First-principles data

## ScNiRu (Imma, No. 74)
r2SCAN results
field gradient Vzz (Sc): -1.07 ×10²¹ V/m²
field gradient's asymmetry (Sc): 0.05
quadrupole coupling size (Sc): 5.71 MHz
highest NQR line (Sc): 1.22 MHz
field gradient Vzz (Ni): -2.71 ×10²¹ V/m²
field gradient's asymmetry (Ni): 0.04

## Rb2TlCdBr6 (P21/c)
r2SCAN+rVV10 results
field gradient Vzz (Rb): 1.12 ×10²¹ V/m²
field gradient's asymmetry (Rb): 0.99
quadrupole coupling size (Rb): 3.62 MHz
highest NQR line (Rb): 2.08 MHz
field gradient Vzz (Tl): 2.29 ×10²¹ V/m²
field gradient's asymmetry (Tl): 0.36

## SrFePtO6 (P312, No. 149)
r2SCAN results
field gradient Vzz (O): -8.39 ×10²¹ V/m²
field gradient's asymmetry (O): 0.86
quadrupole coupling size (O): 5.19 MHz
highest NQR line (O): 1.40 MHz

## RbKZnPb (Amm2, No. 38)
r2SCAN results
field gradient Vzz (Rb): -1.95 ×10²¹ V/m²
field gradient's asymmetry (Rb): 0.60
quadrupole coupling size (Rb): 6.30 MHz
highest NQR line (Rb): 3.33 MHz
field gradient Vzz (K): -0.80 ×10²¹ V/m²
field gradient's asymmetry (K): 0.52

## La5Ga2 (Ibam, No. 72)
r2SCAN results
field gradient Vzz (Ga): 0.90 ×10²¹ V/m²
field gradient's asymmetry (Ga): 0.37
quadrupole coupling size (Ga): 3.73 MHz
highest NQR line (Ga): 1.91 MHz

## Sr3SeS2 (P-3m1)
r2SCAN+rVV10 results
field gradient Vzz (Se): 1.64 ×10²¹ V/m²
field gradient's asymmetry (Se): 0.00
field gradient Vzz (S): -0.33 ×10²¹ V/m²
field gradient's asymmetry (S): 0.00
quadrupole coupling size (S): 0.556 MHz
highest NQR line (S): 0.278 MHz

## silver hexachlororhenate (R-3, No. 148)
r2SCAN+rVV10 results
field gradient Vzz (Cl): 13.0 ×10²¹ V/m²
field gradient's asymmetry (Cl): 0.46
quadrupole coupling size (Cl): 25.7 MHz
highest NQR line (Cl): 13.3 MHz

## MgCrRu2 (P4/mmm)
r2SCAN results
field gradient Vzz (Mg): 0.31 ×10²¹ V/m²
field gradient's asymmetry (Mg): 0.00
quadrupole coupling size (Mg): 1.49 MHz
highest NQR line (Mg): 0.446 MHz
field gradient Vzz (Cr): 0.73 ×10²¹ V/m²
field gradient's asymmetry (Cr): 0.00

## MnZn4 (C2/m, No. 12)
r2SCAN results
field gradient Vzz (Mn): 1.49 ×10²¹ V/m²
field gradient's asymmetry (Mn): 0.18
quadrupole coupling size (Mn): 11.9 MHz
highest NQR line (Mn): 3.53 MHz

## Cs2VIBr5 (I4mm)
r2SCAN+U+rVV10 results
field gradient Vzz (Cs): -2.41 ×10²¹ V/m²
field gradient's asymmetry (Cs): 0.25
quadrupole coupling size (Cs): 0.200 MHz
highest NQR line (Cs): 0.042 MHz
field gradient Vzz (V): 8.50 ×10²¹ V/m²
field gradient's asymmetry (V): 0.07

## Y2CoRu3 (R-3m, No. 166)
r2SCAN results
field gradient Vzz (Ru): 3.77 ×10²¹ V/m²
field gradient's asymmetry (Ru): 0.39
quadrupole coupling size (Ru): 41.9 MHz
highest NQR line (Ru): 12.2 MHz

## MgZn3(CO3)4 (R-3, No. 148)
r2SCAN results
field gradient Vzz (Mg): -0.50 ×10²¹ V/m²
field gradient's asymmetry (Mg): 0.00
quadrupole coupling size (Mg): 2.39 MHz
highest NQR line (Mg): 0.717 MHz